Computed values

compound; case; theory; remark; adsorption energy for molecular (undissociated) adsorption, negative if favourable [eV]
amorphous SiO2 with 4.1×10¹⁴ OH/cm²; "bis(ethylcyclopentadienyl)ruthenium adsorbed on a full inhibitor layer of acetic acid (bound by AcOH + OH* → C2H3O2* + H2O; 3.4 per nm²), in-plane cell area 1.45 nm²"; HSE06-D3(BJ)//r2SCAN+rVV10; "not checked against measurements; one patch of a glass that a learned potential made; the slab has a lower form"; -0.85
a-Si3N4 with 4.3 NH2/nm² and 4.3 NH/nm²; "MoO2Cl2 adsorbed on a full inhibitor layer of trichloro(propyl)silane (bound by Si(nPr)Cl3 + H* → SiC3H7Cl2* + HCl; 2.6 per nm²), in-plane cell area 1.16 nm²"; r2SCAN+rVV10; "not checked against measurements; one patch of a glass that a learned potential made; the slab has a lower form"; -0.56
amorphous Al2O3 with 7.2×10¹⁴ OH/cm²; Ge2H6 adsorbed, in-plane cell area 1.11 nm²; rev-vdW-DF2//r2SCAN+rVV10; "not checked against measurements; includes a surface proton's move; one patch of a glass that a learned potential made; the slab has a lower form"; -0.52
bare W(110); "MoCl5 adsorbed on a full inhibitor layer of butylamine (bound by BuNH2 → C4H10N* + ½ H2; 6.1 per nm²), less one molecule per cell,, 1.48 nm² cell"; r2SCAN+rVV10; "not checked against measurements; it binds more strongly between the inhibitors; the adsorbed precursor is ionized, so this holds only at about one per cell"; -1.86